Computed values

LDA run on indium sulfide (In2S3) (R-3m, No. 166), sheet, 3-layer stack finished: energy of cleavage = 0.2 J/m2
PBE+D3(BJ) run on HfSeTe (P3m1), sheet, 3 layers finished: energy of cleavage = 0.5 J/m2
PBE+D3(BJ) run on WMoTe4 (Pmn21), sheet, 1 layer finished: energy of cleavage = 0.6 J/m2
PBE+D3(BJ) run on tungsten trisulfide (WS3) (P4/ncc, No. 130), sheet, 3-layer stack finished: energy of cleavage = 0.4 J/m2
PBE+D3(BJ) run on TeCrO6 (Pm, No. 6), sheet, layer number N = 1 finished: energy of cleavage = 0.3 J/m2
MACE-MPA-0+D3(BJ) (machine-learned potential) run on In6Te2Se3S (Cm), sheet, 1 layer finished: energy of cleavage = 0.3 J/m2
PBE+D3(BJ) run on ordered SnS1.25Se0.75 (P3m1, No. 156), sheet, 2-layer stack finished: energy of cleavage = 0.4 J/m2
LDA run on BiAlS3 (P3m1, No. 156), sheet, layer number N = 1 finished: energy of cleavage = 0.2 J/m2
optB88-vdW run on BN (Fmm2), sheet, 5 layers finished: energy of cleavage = 0.5 J/m2
MACE-MPA-0+D3(BJ) (machine-learned potential) run on 4H-tin disulfide, sheet, layer number N = 1 finished: energy of cleavage = 0.4 J/m2
PBEsol+D3(BJ) run on GeSSe (P3m1, No. 156), sheet, 4-layer stack finished: energy of cleavage = 0.6 J/m2
PBE+D3(BJ) run on InGaSe2 (P3m1), sheet, 3 layers finished: energy of cleavage = 0.3 J/m2
PBE+D3(BJ) run on ordered InTe0.5Se0.5 (R3m, No. 160), sheet, 2-layer stack finished: energy of cleavage = 0.3 J/m2
PET-MAD-S 1.6+D3(BJ) (machine-learned potential) run on ordered Hf0.5Zr0.5Se2 (C2/m, No. 12), sheet, layer number N = 1 finished: energy of cleavage = 0.3 J/m2
rev-vdW-DF2 run on SnZnSSe (R3m, No. 160), sheet, 3-layer stack finished: energy of cleavage = 0.3 J/m2
PBE+D3(BJ) run on SnGeBi4Te8 (Cm, No. 8), sheet, layer number N = 1 finished: energy of cleavage = 0.5 J/m2